First-principles data

When an O atom (bonded to 3 In and 1 Zn; 3.86 Å from the defect) at interstitial H (charge +1; as a hydroxyl; nearest metals Zn at 2.4 Å, Zn at 2.5 Å, Ga at 2.6 Å, In at 2.8 Å and Zn at 2.8 Å) in amorphous InGaZnO4 (cooled at 270 K/ps) is calculated with r2SCAN (remark: such values missed their lab check; a learned potential made the glass; includes a lasting rearrangement of the glass), the quadrupole coupling C_Q of ¹⁷O is 2.41 MHz and the field-gradient asymmetry η is 0.83.